{"formula": "Al3P2As(100) surface", "sg": "No. 31", "case": "film thickness 7.9 Å", "xc": "LDA", "electron affinity [eV]": 4.47}
{"formula": "GaAlAsSb(11-20) surface", "sg": "No. 156", "case": "film thickness 6.3 Å", "xc": "HSE06", "electron affinity [eV]": 4.36}
{"formula": "anti-K2NiF4-type Ca4Bi2O(100) surface", "case": "film thickness 4.7 Å", "xc": "PBEsol", "electron affinity [eV]": 2.64}
{"formula": "MgGeN2", "sg": "P3m1", "case": "(11-20) surface, 4.9 Å film", "xc": "PBE", "electron affinity [eV]": 4.37}
{"formula": "rock-salt MgS", "sg": "Fm-3m", "case": "(110) surface, 11.0 Å film", "xc": "PW91", "electron affinity [eV]": 3.33}
{"formula": "Li2CaSiO4(100) surface", "sg": "No. 121", "case": "film thickness 7.6 Å", "xc": "PBEsol", "electron affinity [eV]": 3.24}
{"formula": "CaZn2Sb2(10-11) surface", "sg": "No. 164", "case": "film thickness 6.9 Å", "xc": "PBE", "electron affinity [eV]": 3.69}
{"formula": "GeSSe", "sg": "No. 156", "case": "sheet, 1L nanosheet", "xc": "PBE+D3(BJ)", "remark": "doubtful", "electron affinity [eV]": 5.86}
{"formula": "Na2CeYSe4(010) surface", "sg": "No. 12", "case": "film thickness 4.2 Å", "xc": "r2SCAN", "electron affinity [eV]": 3.11}
{"formula": "ordered Ga0.5Al0.5P(11-20) surface", "sg": "No. 156", "case": "film thickness 5.8 Å", "xc": "HSE06@PBE", "electron affinity [eV]": 4.35}
{"formula": "ordered Hg0.5Zn0.5S(11-20) surface", "sg": "No. 156", "case": "film thickness 3.9 Å", "xc": "PBE", "electron affinity [eV]": 3.81}
{"formula": "CdSb(010) surface", "sg": "No. 61", "case": "film thickness 12.2 Å", "xc": "vdW-DF-cx", "electron affinity [eV]": 4.08}
{"formula": "CdHgBeTe3(11-20) surface", "sg": "No. 156", "case": "film thickness 6.7 Å", "xc": "HSE06@PBE", "electron affinity [eV]": 3.69}
{"formula": "alpha-Bi2Se3", "case": "sheet, 3-layer", "xc": "LDA", "electron affinity [eV]": 5.45}
{"formula": "ThGeO4(001) surface", "sg": "No. 88", "case": "film thickness 5.7 Å", "xc": "r2SCAN", "electron affinity [eV]": 2.48}
{"formula": "NbVO5(010) surface", "sg": "No. 8", "case": "film thickness 5.5 Å", "xc": "PBEsol", "electron affinity [eV]": 4.79}
{"formula": "NbN(110) surface", "sg": "No. 109", "case": "film thickness 6.1 Å", "xc": "PBE", "electron affinity [eV]": 2.41}
{"formula": "InGa2AlAs4(11-20) surface", "sg": "No. 160", "case": "film thickness 4.1 Å", "xc": "AM05", "electron affinity [eV]": 3.37}
{"formula": "CdZn2S2Se(100) surface", "sg": "No. 44", "case": "film thickness 5.9 Å", "xc": "AM05", "electron affinity [eV]": 3.53}
{"formula": "Bi3SbTe6", "sg": "No. 8", "case": "sheet, 2-layer", "xc": "PBE+D3(BJ)", "remark": "doubtful", "electron affinity [eV]": 4.41}
{"formula": "CaBiS2F", "case": "sheet", "xc": "PBEsol", "electron affinity [eV]": 4.18}
{"formula": "ordered W0.5Mo0.5O3", "sg": "No. 6", "case": "sheet, 2-layer", "xc": "PBE", "remark": "doubtful", "electron affinity [eV]": 7.07}
{"formula": "A-type Lu2O3(10-11) surface", "case": "film thickness 8.1 Å", "xc": "HSEsol", "electron affinity [eV]": 1.83, "observed": "Lu2O3 (Ia-3): electron affinity 2 eV"}
{"formula": "stishovite (SiO2)", "case": "(001)-oriented surface, film thickness 5.3 Å", "xc": "LDA", "electron affinity [eV]": 3.75, "observed": "SiO2 (phase not stated): electron affinity 0.9 eV"}